Crystal  Space group  Case  Functional  Calculated band gap E$_g$ [eV]
ordered TlGaS$_{0.5}$Te$_{1.5}$  P3m1  -  HSE06+D3(BJ)  0.27
NiRh2Zn3  P4/mmm  -  HSE  0.00
Pd-Rh-In compound PdRhIn$_2$  Fm$\bar{3}$m  -  GGA-PBEsol  0.00
Ta2WMo  Fm-3m  -  OFR2  0.00
ordered Al$_{1.5}$In$_{0.5}$S$_3$  R3  lattice parameters set to Sc$_3$InS$_6$ values  DD-PBE0  1.77
ordered Mg$_{0.4}$Hg$_{0.6}$O  I4/mmm  -  HSE  0.00
K2BaTa2O7  I4/mmm  at 16 GPa  HSE  3.69
Fe-Pt-Hg compound FePt$_2$Hg  P4/mmm  -  HISS  0.00